Calculated properties

Calculations on ordered Rb₀.₅Cs₀.₅Au₂As (F222, no. 22) with vdW-DF-cx yield a computed VBM–CBM gap of 1.0 eV.